Simulation summary

formula & case & theory & remark & equilibrium charge state for E$_F$ = E$_{VBM}$ of a-La$_2$O$_3$ [e] & defect charge state with the Fermi level at the conduction band edge of amorphous La$_2$O$_3$ [e] \\
\hline
defect complex of an oxygen vacancy and an added nitrogen atom near the a-La$_2$O$_3$/a-SiO$_2$ heterointerface & 1.8 Å into the amorphous La2O3 from interface 1 & DFT (r2SCAN) & one site in one model; shallow levels aren't counted; the passivant doesn't stay bonded at the defect; the defect moves or rebonds away from this site; includes a wider rearrangement of the stack; a more oxidized form may be more stable; its depth differs with its charge & 5 & -1 \\
O-vacancy defect near the interface of an amorphous La$_2$O$_3$ film on amorphous HfO$_2$ & 2.2 Å into the amorphous HfO2 from interface 2, at a site bonded to 4 Hf & HISS & one site in one model; shallow levels aren't counted; the defect moves or rebonds away from this site; a lower structure may be missing & 2 & -2 \\